intermetallic TaRh2Zn (space group I4/mmm) was studied in WC, where its theoretical electronic band gap equals 0.00 eV.
In2NP (space group P3m1) (+0.75% (0001) biaxial strain) was studied in HSE06, where its theoretical electronic band gap equals 0.00 eV.
Within HSE06, intermetallic La4Ga2Al (space group R-3m) is found to have a theoretical electronic band gap of 0.00 eV.
Li2HgSnTeSe3 (space group Cm) was studied in HSE06, where its theoretical electronic band gap equals 1.45 eV.
hafnium tin antimonide (Hf2SnSb3) (space group P-4m2) (+2.25% (100) biaxial strain) was studied in HISS, where its theoretical electronic band gap equals 0.00 eV.
NbBaP2O8 (space group C2/m) (+2.25% uniaxial deformation along [100], cell otherwise fixed) was studied in HSE06 (remark: doubtful: a missing or small moment may come from starting with too little spin, or none), where its theoretical electronic band gap equals 0.00 eV.
Within LDA+SOC, beryllium zinc selenide (BeZnSe2) (space group P-4m2) (uniaxial [001] strain of -2%) is found to have a theoretical electronic band gap of 2.11 eV.
SrMgCu2Si2 (space group P-3m1) was studied in HSEsol, where its theoretical electronic band gap equals 0.00 eV.